Relaxed structures from a DFT study of interstitial H near the interface of HfO2/SiO2 on Si0.75Ge0.25(001) strained to Si

They can include metastable forms and reference structures, such as a clean host or a free molecule. Learned potentials proposed many of the starting structures, and made any amorphous part.

A periodic cell (Ge44H9Hf66O260Si200, charge -1), relaxed in HSE06:
579
Lattice="10.8885 10.8885 0 -10.8885 10.8885 0 1.0626 -0.3853 38.1647" pbc="T T T"
O -2.584 8.133 0.138
O -8.059 13.649 0.092
O 2.831 13.649 0.092
O -2.584 19.021 0.141
Si -1.424 9.268 0.211
Si -6.857 14.745 0.237
Si 4.032 14.746 0.237
Si -1.424 20.156 0.213
Si 1.584 1.744 0.339
Si 1.987 7.063 0.301
Si -6.839 9.389 0.282
Si 4.055 9.39 0.29
Si 1.586 12.632 0.339
Si 1.983 17.949 0.3
Si -3.694 6.984 0.408
Si -3.694 17.872 0.412
Si -1.769 3.563 0.501
Si -3.408 12.687 0.507
Si 7.481 12.685 0.508
Si -1.77 14.453 0.502
Si 0.233 8.139 1.508
Si 0.232 19.027 1.511
Si 3.048 5.502 1.644
Ge -5.318 8.183 1.629
Ge 5.574 8.182 1.639
Ge -8.077 10.942 1.551
Si -2.395 10.934 1.643
Ge 2.812 10.943 1.555
Si 8.494 10.933 1.646
Si -5.23 13.662 1.624
Si 5.659 13.663 1.625
Si 3.048 16.391 1.643
Ge -2.6 5.386 1.739
Ge -2.6 16.275 1.744
Ge 0.048 2.756 1.768
Ge 0.049 13.644 1.767
Si -6.612 12.259 2.939
Si 4.278 12.261 2.942
Ge 1.533 4.214 3.001
Si -1.092 6.786 2.955
Si -9.389 9.526 2.976
Si 1.498 9.525 2.976
Ge -3.896 9.615 2.971
Ge 6.997 9.614 2.98
Ge 1.532 15.104 3
Si -1.092 17.675 2.961
Si -3.993 4.098 3.14
Si -6.572 6.807 3.106
Si 4.315 6.803 3.11
Si -3.996 14.985 3.14
Si -1.14 1.292 3.176
Si -1.142 12.18 3.173
Ge -2.507 8.154 4.335
Ge -2.502 19.042 4.347
Si -2.562 2.717 4.424
Si 0.175 5.508 4.437
Si -7.996 8.203 4.368
Si 2.89 8.201 4.369
Si -5.299 10.93 4.375
Si 5.59 10.932 4.38
Ge -7.977 13.62 4.353
Si -2.564 13.603 4.423
Ge 2.911 13.624 4.353
Si 0.176 16.396 4.44
Si -5.26 5.479 4.515
Si 5.626 5.474 4.518
Si -10.65 10.845 4.474
Si 0.235 10.844 4.472
Si 1.54 6.855 5.748
Si -3.938 12.258 5.745
Si 6.954 12.261 5.748
Si 1.544 17.747 5.748
Si 1.568 1.37 5.802
Si -1.179 4.098 5.778
Si 4.234 4.102 5.779
Si -3.867 6.837 5.818
Si 7.019 6.831 5.821
Si -1.179 9.517 5.76
Si 9.721 9.519 5.769
Si -6.628 9.552 5.766
Si 4.259 9.55 5.765
Si 1.564 12.259 5.797
Si -1.181 14.986 5.776
Si 4.235 14.998 5.774
Ge -2.562 10.888 7.126
Ge 8.332 10.892 7.128
Ge -5.302 13.605 7.141
Ge 5.587 13.614 7.136
Si 0.187 2.735 7.156
Si -2.504 5.478 7.167
Ge 2.876 5.477 7.151
Ge 0.145 8.149 7.157
Si -5.253 8.202 7.16
Si 5.632 8.197 7.158
Si -7.946 10.933 7.167
Si 2.936 10.934 7.159
Si 0.184 13.624 7.152
Si -2.505 16.36 7.17
Ge 2.882 16.372 7.151
Ge 0.16 19.039 7.169
Si -1.174 1.371 8.512
Ge -3.918 4.131 8.531
Si 1.518 4.105 8.548
Si -6.592 6.823 8.527
Si 4.287 6.816 8.523
Ge -9.345 9.574 8.54
Ge 1.522 9.576 8.521
Si -1.183 12.258 8.506
Ge -3.92 15.008 8.534
Si 1.515 14.999 8.536
Si -1.189 6.8 8.596
Si -3.912 9.545 8.562
Si 6.982 9.538 8.551
Si -6.622 12.262 8.587
Si 4.265 12.267 8.571
Si -1.191 17.691 8.592
Si 2.92 2.793 9.906
Si -5.288 5.477 9.934
Si 5.598 5.471 9.927
Ge -7.944 8.174 9.943
Si -2.557 8.189 9.935
Ge 2.913 8.175 9.913
Si 8.331 8.187 9.934
Si -5.227 10.925 9.946
Si 0.111 10.901 9.898
Si 5.659 10.923 9.914
Si 11.004 10.893 9.903
Ge -2.553 13.585 9.937
Ge 8.331 13.593 9.929
Si 2.918 13.688 9.887
Si 0.185 16.34 9.94
Si 0.184 5.448 9.951
Si 1.52 1.391 11.126
Si 1.514 12.297 11.113
Si 4.313 9.56 11.228
Si -1.21 4.105 11.273
Si -3.934 6.835 11.272
Si 1.543 6.811 11.32
Si 6.941 6.831 11.258
Si -6.548 9.559 11.288
Si -1.226 9.554 11.34
Si 9.665 9.551 11.341
Si -1.215 15.006 11.262
Si 4.277 15.01 11.342
Si 1.538 17.705 11.314
Si 4.283 4.122 11.352
Si 6.979 12.237 11.37
Si -3.915 12.25 11.404
Ge 0.129 2.64 12.546
Ge -7.979 10.979 12.515
Ge 2.918 10.995 12.472
Ge 0.144 13.562 12.536
Ge -2.586 5.473 12.671
Si 2.964 5.547 12.707
Ge -5.229 8.19 12.747
Si 0.177 8.188 12.662
Ge 5.599 8.198 12.673
Si 5.629 13.621 12.733
Ge -2.583 16.367 12.653
Si 2.947 16.429 12.694
Si 0.169 19.056 12.666
Si -2.576 10.875 12.796
Si 8.279 10.857 12.774
Si -5.247 13.652 12.777
Ge 1.538 4.075 13.852
Si -9.303 9.58 13.889
Si 1.61 9.601 13.853
Ge 1.527 14.986 13.886
Si -1.175 6.849 14.05
Si -6.631 12.223 14.049
Si 4.244 12.228 14.033
Si -1.228 17.76 14.034
Si -1.146 12.221 14.056
Si 9.727 12.172 14.058
Si 6.956 14.985 14.132
Si 4.232 6.925 14.181
Ge 6.955 9.469 14.243
Si -3.921 15.048 14.162
Si 4.208 17.802 14.185
Ge -3.878 9.525 14.342
Si 2.606 2.499 15.201
Si -0.005 5.204 15.195
Si 2.614 13.399 15.205
Si -0.036 16.142 15.189
Si 0.495 0.162 15.328
Si -2.204 2.957 15.29
Si -7.665 8.773 15.347
Si 3.236 8.787 15.312
Si 5.03 10.425 15.315
Si 0.525 11.076 15.281
Si -2.206 13.883 15.302
Si -5.062 5.749 15.432
Si -5.866 10.426 15.375
Si 5.947 5.91 15.457
H 9.375 9.294 15.482
Si -2.656 7.824 15.614
Si 8.42 8.081 15.623
O 1.518 1.395 15.689
O 1.539 12.279 15.717
O -1.108 4.099 15.757
O 7.13 6.935 15.81
O -1.099 15.006 15.776
O -3.843 6.743 15.871
H 0.748 5.811 16.313
H 0.73 16.747 16.3
O 3.057 3.291 16.546
O -2.726 13.105 16.648
O 8.155 13.094 16.643
O 3.077 14.159 16.565
O 0.292 10.26 16.693
H 5.291 10.848 16.722
O 2.464 8.666 16.794
H -5.619 10.856 16.782
O 2.473 19.539 16.834
O 0.36 21.216 16.796
O 5.226 5.49 16.871
O 5.142 16.256 16.864
O -2.004 8.048 17.113
O -2.063 18.832 17.262
Si 1.269 9.368 17.651
Si 1.296 20.261 17.715
Si 2.619 3.39 18.092
Si 2.618 14.234 18.108
O 6.498 14.418 18.101
O -4.383 14.464 18.077
O 1.097 3.99 18.232
O -0.841 5.904 18.171
Si -3.008 13.616 18.152
Si 7.886 13.59 18.152
O 1.103 14.827 18.245
O -0.748 16.785 18.241
Si 5.356 4.694 18.253
Si -1.098 7.492 18.345
O 0.325 8.251 18.346
Si 5.332 15.517 18.274
Si -1.076 18.363 18.412
O 0.341 19.161 18.413
O -1.631 3.454 18.628
O -1.632 14.345 18.646
O 3.858 4.245 18.726
O -8.182 12.811 18.743
O 2.702 12.759 18.738
Si -0.363 4.481 18.797
O 1.943 10.249 18.833
O 3.85 15.07 18.781
Si -0.34 15.342 18.829
O -8.864 10.252 18.872
O -3.411 12.397 19.115
O 7.517 12.363 19.114
O -4.946 5.569 19.449
O 5.949 5.587 19.472
Si 2.067 11.626 19.673
Si -8.785 11.654 19.675
O -1.862 7.741 19.786
O -1.817 18.583 19.874
O 0.597 1.267 20.048
O -4.215 10.081 20.131
O 6.712 10.056 20.147
O 0.573 12.154 20.059
O -0.161 4.705 20.375
Si -3.35 11.443 20.401
Si 7.572 11.42 20.408
O -0.132 15.528 20.414
O -1.759 11.144 20.61
O 9.163 11.134 20.628
Si -4.506 5.181 20.959
O 2.927 11.446 21.026
O -7.921 11.493 21.027
Si -4.504 16.068 20.974
Si -0.458 1.026 21.217
O -3.065 4.529 21.247
Si -0.491 11.909 21.219
O -3.059 15.426 21.264
Si -1.685 7.975 21.38
Hf -4.882 8.791 21.443
Si -1.673 18.851 21.449
Hf 6.02 8.775 21.452
O -5.607 15.038 21.605
O 5.276 15.05 21.599
O 6.373 6.641 21.698
O -4.511 6.651 21.665
O 3.26 5.76 21.838
O -0.526 8.933 21.779
O -3.815 12.099 21.795
O 7.092 12.088 21.792
O 3.242 16.647 21.838
O -0.556 19.848 21.866
Hf -1.171 4.455 21.979
O -6.722 8.223 22.049
Hf -1.171 15.331 21.999
O -0.835 2.404 22.065
O 4.172 8.225 22.072
O -0.858 13.279 22.081
O -1.566 6.563 22.229
O -3.033 8.545 22.193
O 7.848 8.523 22.241
O 2.847 3.154 22.34
O 1.571 7.705 22.311
O 2.853 14.031 22.334
O -1.541 17.443 22.305
O 1.566 18.607 22.318
Si 3.892 4.367 22.362
Si 3.884 15.256 22.355
O 0.219 0.289 22.495
Si 3.028 7.186 22.542
O 0.165 11.155 22.498
Si 3.022 18.079 22.536
O -5.447 10.241 22.738
O 5.44 10.239 22.735
Hf -7.751 11.931 22.935
Hf 3.134 11.918 22.929
O 0.39 4.802 23.313
Hf 0.707 9.229 23.29
O 0.388 15.679 23.327
Hf 0.722 20.133 23.319
O -8.263 9.963 23.449
O 2.603 9.954 23.449
Hf -3.311 6.622 23.48
Hf -3.316 17.5 23.512
Hf -4.304 11.73 23.682
Hf 6.589 11.726 23.675
O -5.997 12.814 23.737
O 4.896 12.808 23.726
O 1.599 1.826 23.906
O 1.588 12.702 23.885
O 3.844 4.594 24.019
O -4.416 4.998 23.991
O 3.842 15.481 24.012
O -4.423 15.874 24.007
Hf -0.44 1.547 24.106
O -2.033 4.858 24.107
Hf -0.448 12.422 24.114
O -2.036 15.733 24.142
O 3.348 7.201 24.216
O -5.003 7.594 24.216
O 5.881 7.588 24.241
O -2.481 12.856 24.178
O 8.415 12.867 24.165
O 3.353 18.094 24.209
Hf 1.847 3.834 24.343
Hf -6.43 9.185 24.288
Hf 4.456 9.181 24.283
Hf 1.846 14.711 24.344
O 0.575 7.822 24.821
O 0.582 18.715 24.836
Hf -0.465 6.028 24.888
O -2.163 7.43 24.942
O -0.245 10.601 24.898
O 10.649 10.615 24.897
Hf -0.464 16.919 24.891
O -2.163 18.319 24.964
O -4.663 10.147 25.058
O 6.224 10.148 25.055
Hf 5.04 5.904 25.169
O -7.17 11.215 25.249
O 3.715 11.214 25.233
Hf -3.389 14.481 25.193
Hf 7.504 14.487 25.177
Hf 5.044 16.796 25.153
O 0.114 3.063 25.424
O 0.121 13.937 25.428
O 1.372 5.481 25.623
O 1.376 16.366 25.622
O -4.319 12.555 25.695
O 6.579 12.558 25.683
Hf -6.355 13.068 25.874
Hf 4.541 13.066 25.86
O 2.715 3.009 26.064
O 2.719 13.885 26.058
O -5.305 14.885 26.117
O 5.588 14.886 26.097
Hf 2.156 7.312 26.173
O -7.178 8.767 26.189
O 3.709 8.768 26.187
Hf 2.161 18.196 26.176
O -4.192 6.262 26.496
O 6.699 6.255 26.506
O 3.749 6.019 26.68
O -2.279 9.756 26.683
O 8.615 9.759 26.687
O 3.757 16.903 26.674
O -1.105 5.99 26.766
O -1.094 16.878 26.775
Hf -2.588 7.57 26.941
Hf -4.058 10.638 26.916
Hf 6.833 10.637 26.912
O 1.462 0.767 27.025
Hf 8.303 7.569 26.954
O 1.282 9.112 27.037
Hf -0.359 10.417 26.951
Hf 10.533 10.423 26.952
O 1.458 11.65 27.022
O 1.284 20.003 27.041
O -2.901 3.746 27.074
Hf -7.864 10.462 27.078
Hf 3.024 10.463 27.07
O -2.903 14.63 27.088
O -0.955 1.449 27.209
O -0.96 12.332 27.21
Hf 0.939 2.705 27.322
Hf 0.939 13.587 27.323
O -6.196 11.786 27.522
O 4.696 11.782 27.509
O -4.387 8.82 27.726
O 6.505 8.82 27.726
Hf -4.377 4.909 28.059
Hf -4.377 15.795 28.072
O 1.94 6.893 28.233
O -0.912 7.925 28.18
O 1.946 17.781 28.233
O -0.913 18.812 28.192
O 7.261 12.02 28.343
O -0.502 3.906 28.364
O -3.627 12.017 28.35
O -0.5 14.788 28.368
O 2.239 3.778 28.487
Hf -2.013 13.373 28.548
Hf 8.874 13.379 28.542
O 2.241 14.663 28.484
O 4.908 14.565 28.636
Hf 3.378 5.46 28.661
O -2.863 6.164 28.708
O -5.984 14.567 28.653
Hf 3.381 16.345 28.656
O -2.859 17.048 28.718
Hf -0.931 5.85 28.905
Hf -0.927 16.733 28.91
O -5.671 6.39 29.011
O 5.216 6.392 29.014
O -8.114 9.706 29.043
O 2.774 9.708 29.036
O -0.267 10.317 29.033
O 10.624 10.319 29.032
Hf 0.832 8.5 29.138
Hf 0.833 19.387 29.141
Hf -5.294 12.76 29.368
Hf 5.594 12.761 29.36
O 0.919 1.859 29.525
O 0.919 12.744 29.523
Hf -5.123 8.327 29.553
Hf 5.764 8.33 29.552
O -3.591 14.337 29.579
O 7.296 14.342 29.571
O -5.483 10.478 29.819
O 5.403 10.48 29.815
O -7.16 12.388 30.065
O 3.728 12.389 30.057
O 0.173 6.928 30.274
O 0.181 17.81 30.276
Hf 2.354 2.961 30.366
O -1.621 12.746 30.437
O 9.265 12.749 30.431
Hf 2.353 13.848 30.364
O 2.887 5.098 30.542
O -3.511 8.208 30.535
O 7.376 8.21 30.534
O 2.891 15.982 30.539
Hf -7.278 10.359 30.69
Hf 3.607 10.36 30.685
Hf 0.002 11.361 30.746
Hf 10.89 11.363 30.745
O -1.348 4.636 30.914
O -1.348 15.523 30.917
O 0.902 9.346 31.047
O 0.895 20.234 31.048
O -6.475 8.473 31.062
O 4.411 8.476 31.06
O -5.037 13.371 31.412
O 5.851 13.373 31.405
Hf -2.962 14.115 31.566
Hf 7.926 14.116 31.559
O 1.943 0.831 31.764
O 1.06 3.673 31.827
O 1.946 11.722 31.761
O 1.06 14.561 31.826
Si -0.309 4.481 32.129
Si -3.176 8.395 32.101
Si 7.712 8.396 32.1
Si -0.308 15.369 32.131
O 3.506 3.376 32.224
O -3.819 4.911 32.24
O 3.506 14.263 32.223
O -3.819 15.799 32.244
Hf 0.27 7.852 32.303
Hf 0.269 18.739 32.304
O 2.394 7.202 32.422
O -1.719 7.831 32.357
O -1.01 10.969 32.44
O 9.877 10.975 32.439
O 2.395 18.09 32.422
O -1.72 18.719 32.355
O -3.423 9.938 32.486
O 7.466 9.938 32.485
Hf 2.512 5.175 32.62
Hf 2.513 16.063 32.618
Si -6.064 13.475 32.676
Si 4.827 13.476 32.673
O 0.35 5.798 32.775
O -3.075 12.579 32.796
O 7.81 12.581 32.792
O 0.35 16.685 32.778
O -4.383 7.577 32.913
O 6.505 7.578 32.913
O -7.677 9.828 32.865
O 3.212 9.829 32.863
O -6.643 11.996 33.041
O 4.249 11.995 33.038
O 4.729 5.942 33.102
Hf -6.835 7.94 33.125
Hf 4.053 7.942 33.124
Si -2.477 11.121 33.09
Si 8.409 11.124 33.089
O 4.729 16.829 33.101
O -1.122 3.572 33.234
Si -4.512 5.928 33.248
Si 6.376 5.929 33.25
Si -8.15 11.349 33.153
Si 2.741 11.351 33.151
O -1.121 14.46 33.237
O -5.467 14.189 34.014
O 5.423 14.189 34.011
O 0.291 8.705 34.094
O 0.289 19.593 34.094
O 1.912 0.77 34.465
O 1.913 11.662 34.462
O 2.438 5.191 34.58
O 2.439 16.077 34.577
O -3.704 5.829 34.659
O -2.629 10.94 34.712
O 8.259 10.942 34.71
O -3.707 16.721 34.663
Si -0.912 3.417 34.895
Si -0.912 14.305 34.898
O 3.416 7.597 34.978
O 3.416 18.483 34.978
O 0.614 2.869 35.233
O 0.614 13.758 35.236
O -1.266 4.892 35.433
O -1.631 7.447 35.402
O -2.101 13.371 35.425
O 8.788 13.372 35.424
O -1.269 15.78 35.435
O -1.632 18.335 35.404
O 3.477 2.516 35.489
Si -0.138 8.124 35.526
O 3.478 13.406 35.488
Si -5.787 13.663 35.54
Si 5.102 13.664 35.538
Si -0.139 19.011 35.528
Si 1.947 1.94 35.597
Si -2.407 6.045 35.623
Si 2.438 6.439 35.601
Si 1.948 12.829 35.596
Si -2.409 16.934 35.626
Si 2.437 17.324 35.6
Si -3.091 12.112 35.72
Si 7.798 12.113 35.721
O -4.702 12.438 35.66
O 6.188 12.44 35.66
O 0.932 6.969 35.876
O 0.931 17.855 35.874
O -0.085 9.191 36.778
O -5.458 14.65 36.794
O 5.431 14.651 36.793
O -0.084 20.077 36.78
O 1.858 12.129 37.049
O 1.856 1.242 37.05
O 2.834 5.866 37.07
O -3.03 5.979 37.116
O 2.83 16.75 37.07
O -3.031 16.868 37.12
H -5.133 9.578 37.236
H 5.765 9.58 37.247
O -2.789 11.655 37.226
O 8.101 11.655 37.226
H -0.22 3.61 37.343
H -0.222 14.503 37.344
O -6.892 7.91 37.976
O 4.004 7.91 37.98
